{"formula": "the reaction Ru(Me-amd)2(CO)2(g) + 1/2 Si2H6(g) → RuSi(s) + 2 CH3NCCH2(g) + 2 HCN(g) + 2 CO(g) + 9/2 H2(g)", "case": "Me-amd: N,N'-dimethylacetamidinate", "xc": "CCSD(T) with measured sublimation enthalpies and rev-vdW-DF2's formation energy of the solid", "reaction enthalpy ΔH at T = 298 K [eV]": 5.52}
{"formula": "the reaction MoCl4(g) + CH3OH(g) → Mo(s) + CO(g) + 4 HCl(g)", "xc": "ωB97M(2) with measured sublimation enthalpies", "remark": "the same calculation in ωB97M-V missed its lab check", "reaction enthalpy ΔH at T = 298 K [eV]": 0.62}
{"formula": "reaction Rh(acac)(CO)2(g) + 3/4 chd(g) → Rh(s) + 5/4 C6H6(g) + 4 CO(g) + 11/4 H2(g)", "case": "acac: acetylacetonate, chd: 1,3-cyclohexadiene", "xc": "CCSD(T) with measured sublimation enthalpies", "reaction enthalpy ΔH at T = 298 K [eV]": 2.30}
{"formula": "the reaction 3 Ir(CH2CHCH2)3(g) + 5 SiH3N(CH3)2(g) → Ir3Si5(s) + 32/3 CH3CHCH2(g) + 5 HCN(g) + 21/2 H2(g)", "xc": "CCSD(T) with measured sublimation enthalpies and rev-vdW-DF2's formation energy of the solid", "reaction enthalpy ΔH at T = 298 K [eV]": -1.77}